A Ga atom (neighbours O at 1.76, 1.77 and 1.80 Å; nearest metal Ga at 2.94 Å; 2.39 Å from the defect) at an O vacancy (charge +2; the missing O was bonded to 1 In, 1 Ga and 2 Zn; nearest metals Ga at 2.4 Å, In at 2.5 Å, Zn at 2.5 Å, Zn at 2.8 Å and Ga at 3.2 Å) in a-InGaZnO4 at a low density of 5.53 g/cm³ was studied in LAK ΔSCF on r2SCAN geometries (remark: not checked against measurements; a learned potential made the glass; without the cell's charged background, about 0.2 eV higher per unit of positive charge), where its Ga 2p binding energy relative to the average for gallium in the defect-free film equals 0.96 eV.